Simulation summary

formula & symmetry & case & experiment & functional & work function Φ [eV] \\
\hline
GaSb & I-4m2 & (100) surface, 10.9 Å film & GaSb (F-43m): work function = 4 eV (single crystal, (100) face, p-type) & DFT (PBEsol) & 4.42 \\